First-principles data

Crystal; Symmetry; System; Functional; Remark; Result
tetragonal Sr₂Rh₄NiSb₃; P-4m2; neutral strontium on the rhodium site (SrRh) (site 3 of 3), 30 atoms per supercell, pure elements as reference; DFT (r2SCAN); -; defect formation energy 1.93 eV
tolovkite (IrSbS); P213; (001) surface, 9.0 Å film; r2SCAN+rVV10; -; ionization energy 5.09 eV
rhombohedral HfPt₂S₆; R-3; 2D slab, layer number N = 1; vdW-DF3-opt1; -; cleavage energy 0.30 J/m2
tetragonal NbW₅Mo₄ (110) surface; P4/mmm; 6.7-Å-thick slab; MACE-MPA-0 (machine-learned potential); -; surface energy 3.05 J/m2
tetragonal Sc₅As₄S; I4/m; antimony replacing arsenic (SbAs), sublattice concentration 1/16; DFT (r2SCAN); -; substitution energy 1.40 eV
monoclinic Pt₄AuZn₁₀; C2/m; -; vdW-DF-cx; -; density of states within about 0.4 eV of the Fermi level 0.305 states/eV per atom
VNiGe; P21/m; (010) surface, 12.1 Å film; DFT (r2SCAN); -; surface energy 2.12 J/m2
tetragonal Hf₂PtSi₂; P4/mbm; neutral platinum on the hafnium site (PtHf), 40 atoms per supercell, pure elements as reference; MS-B86bl; doubtful: it includes the strain energy of another functional's geometry; defect formation energy 1.71 eV
SrCuMnGe2; I-4m2; (100) surface, 4.2 Å film; HISS; -; "density of states within about 0.2 eV of the Fermi level 0.259 states/eV per atom; spin polarisation near the Fermi level 97.43 %; largest spin moment on one atom 4.250 μB"
NaH; Fm-3m; (001) surface, 7.2 Å film; r2SCAN+D3(BJ); -; ionization energy 4.38 eV
HfZr3CN3; Pm-3m; neutral N-on-C antisite, 32-atom cell, from the pure elements; vdW-DF-C09; doubtful: it includes the strain energy of another functional's geometry; defect formation energy -2.35 eV
AlBPSb; P3m1; -; DFT (r2SCAN); -; volume 19.5 Å³/atom
trigonal NiSiP₂; P3m1; -; PET-OMat-S (machine-learned potential); -; "shear modulus (Hill average) 40.24 GPa; Young's modulus (Hill average) 106.8 GPa; elastic constant C11 142.4 GPa; elastic constant C12 71.59 GPa; elastic constant C13 72.57 GPa; elastic constant C33 226.5 GPa"
AuSb2S2; P21/m; -; rVV10; -; bulk modulus 38 GPa
trigonal Mg₂B (11-20) surface; P-3m1; 7.8-Å-thick slab; DFT (r2SCAN); doubtful; density of states within about 0.2 eV of the Fermi level 0.336 states/eV per atom
orthorhombic HgNO₃I; Pnma; -; RS-DDH; -; "theoretical widest gap near the Fermi level 4.577 eV; theoretical gap between filled and empty levels 4.577 eV"